- 3R-MoS2 (R3m), interstitial Ta: r²SCAN+rVV10 with HSE06 band edges (remark: a lower state may be missing; spin-orbit coupling matters here, and is left out; less sure for a partly filled d or f shell; an unsure finite-size correction; a charge may not be stable) transition level above valence band (+3/+2) 0.41 eV, transition level below conduction band (+3/+2) 1.02 eV
- hexagonal La2O3 (P-3m1), interstitial Ta: DD-RSH-CAM (remark: a lower state may be missing; spin-orbit coupling matters here, and is left out; less sure for a partly filled d or f shell; r2SCAN misplaces the host's 4f levels; an unsure finite-size correction; the host's gap may be too wide; this method missed its lab check) transition level above valence band (+5/+3) 4.06 eV, transition level below conduction band (+5/+3) 2.22 eV
- beta-Si3N4 (P63/m), Ge on N's site, on the N site with 3 Si neighbours at a mean 1.74 Å, net spin 1 μB at charge -2 and 0 μB at charge -3: HISS (remark: it has rearranged away from the named sites; one charge is never the lowest (negative U); this method missed its lab check) transition level above valence band (-2/-3) 5.80 eV, transition level below conduction band (-2/-3) 0.83 eV
- S on W's site in free-standing monolayer WS2 (2H) under 2% biaxial compression: r²SCAN+rVV10 (remark: such values missed their lab check) transition level above valence band (+1/0) 0.06 eV, transition level below conduction band (+1/0) 2.05 eV, transition level relative to the vacuum level (+1/0) -5.81 eV, transition level above valence band (0/-1) 1.38 eV, transition level below conduction band (0/-1) 0.72 eV, transition level relative to the vacuum level (0/-1) -4.48 eV
- atomic fluorine adsorbed on a freestanding monolayer of gray arsenic: r²SCAN+rVV10 (remark: such values missed their lab check) transition level above valence band (0/-1) 1.12 eV, transition level below conduction band (0/-1) 0.80 eV, transition level relative to the vacuum level (0/-1) -4.55 eV
- sinoite (Si2N2O), C on the N site, ground-state structure at each charge state q: HSE06 (remark: not checked against measurements) transition level above valence band (+1/0) 0.11 eV, pressure coefficient of the transition level's height above the valence band (+1/0) 16 meV/GPa, pressure coefficient of the transition level's depth below the conduction band (+1/0) 42 meV/GPa
- cubic BAs, Ge on the B site: HSE06 + a hydrogenic model with r²SCAN's band mass (remark: this method missed its lab check) transition level above valence band (+1/0) 1.78 eV, transition level below conduction band (+1/0) 0.05 eV
- La atom dissolved interstitially in amorphous Al2O3, energetically preferred site of each cell, arithmetic mean over cells: r²SCAN+rVV10 on r²SCAN geometries (remark: not checked against measurements; a learned potential made the glass; charge or spin leaves the guest in some cells; a charge between them is left out, as it didn't stay on the guest) transition level above valence band (+3/+1) 3.11 eV